First-principles data

| compound | system | theory | remark | length of the hop over the barrier [Å] | largest net move of an atom of the glass in the hop over the barrier [Å] | barrier of that single hop from its shallower side (at coarser settings) [eV] | barrier of that single hop from its deeper side (at coarser settings) [eV] |
|---|---|---|---|---|---|---|---|
| amorphous TiO2 | one H2O molecule, at one cell's bottleneck, in a ring of 7 Ti and 7 O atoms, centred 1.6 Å from the nearest atom of the undisturbed glass, closest contact H to O 1.48 Å | r²SCAN+rVV10 | a learned potential made the glass; bonds of the glass change; for the intact gas, which may also react with the glass; a lower path may be missing | 1.3 | 1.7 | 0.58 | 0.80 |